Calculated properties

We ran r2SCAN on ZrV2Se4 in C2/m and found that its atomic volume is 21.5 Å3/atom. We ran r2SCAN on Cu4 Ga1 in No. 87 and found that its calculated band gap E_g is 0.00 eV. We ran r²SCAN+rVV10 on AuCu3-type ScIn3 in No. 221 and found that its total magnetic moment per atom is 0.00 μB per atom. We ran r²SCAN+rVV10 on AgS2O6F2 in P21/c and found that its compression modulus is 22 GPa. When Cu2 Hg1 S3 Se1 Si1 in No. 8 is calculated with r2SCAN, the theoretical density is 5.51 g/cm³, the signed distance to the hull of all other phases (positive above) is 30 meV per atom and the crystal binding energy relative to isolated atoms is 3.49 eV per atom. When Sc4Ga2O in I4/mmm is calculated with r2SCAN, the total magnetic moment per atom is 0.00 μB per atom. We ran PBE0 on a neutral oxygen monovacancy (V_O) in Ba2 Hf1 O4 in No. 139 and found that its total magnetic moment difference (cell with one vacancy minus perfect cell) is 0.00 μ_B. When lithium cadmium borate(001) in No. 2 is calculated with r²SCAN+rVV10 (remark: about 0.3 eV less on a face of like energy), the depth of the conduction band minimum below the vacuum level in semilocal DFT is 3.11 eV and the semilocal ionization energy is 6.26 eV. We ran r2SCAN on the (312) surface of TaNb6Ga in Pm-3 and found that its workfunction is 3.88 eV. We ran r²SCAN+rVV10 on chromium tribromide in No. 148 and found that its theoretical density is 4.58 g/cm³, its signed distance to the hull of all other phases (positive above) is -249 meV per atom and its crystal binding energy relative to isolated atoms is 3.13 eV per atom. In experiments on it, the density is 4.68 g/cm³ (hexagonal, 298 K) and the cohesive energy is 2.94 eV per atom (heats of formation). We ran r²SCAN+rVV10 on B2 Nd1 Rh3 in No. 191 and found that its theoretical density is 9.86 g/cm³, its signed distance to the hull of all other phases (positive above) is 4 meV per atom and its electronic density of states at the Fermi level N(E_F) is 0.48 per eV per atom. When Y3Fe2Si3 in Cmcm is calculated with r2SCAN, the ΔE_f is -0.64 eV per atom. We ran HSE06 on MgGa2SiN4 in I-42m and found that its calculated band gap E_g is 4.24 eV. When As on Cd's site in Cd3BeS4 in I-42m is calculated with the study of a defect (r²SCAN, against HSE06's band edges), the ΔH_f of the defect at E_F = E_VBM + E_g/2 in its most favorable growth limit is 1.42 eV and the E_form (lowest-energy defect site, midgap E_F, growth conditions favouring the defect) is 1.39 eV. When defect chalcopyrite cadmium gallium selenide in No. 82 is calculated with r2SCAN, the high-frequency dielectric constant ε_∞ (r2SCAN) is 6.64. Experiment gives CdGa2Se4 (I-4) an electronic permittivity of 6.2 (along c). We ran r2SCAN on ruthenium dioxide(111) in No. 205 and found that its workfunction is 5.67 eV. Measurements on RuO2 (tetragonal, P42/mnm) find a work function of 5.2 eV. When P on S's site in CaZnOS in P63mc is calculated with the study of a defect (r²SCAN, against HSE06's band edges, with one trapped carrier's self-interaction removed), the ΔH_f of the defect at E_F = E_VBM + E_g/2 in its most favorable growth limit is 2.22 eV. We ran r²SCAN+D4 on Ta1 Te5(041) in No. 63 and found that its workfunction is 4.36 eV. We ran HSE06 on selenium hexafluoride in No. 148 and found that its calculated lowest direct bandgap is 6.60 eV and its calculated band gap with SOC is 6.48 eV. When a neutral O vacancy in NdMn3V4O12 in Im-3 (O-rich) is calculated with r2SCAN, the E_form is 5.16 eV. When Mo1 O6 Sr3 in No. 148 is calculated with HSE06, the calculated lowest direct bandgap is 3.92 eV. We ran r2SCAN on Li3CoFe2O6 in C2/m and found that its shear modulus G is 79 GPa and its Young's modulus E is 199 GPa. We ran RPBE on S1 Ti3 in No. 63 (remark: −2.60 eV on another face) and found that its E_ads(Cl) from RPBE is -2.37 eV. We ran r2SCAN on ScMn2Al5 in I4/mmm (no spin) and found that its ΔE_f is -0.14 eV per atom.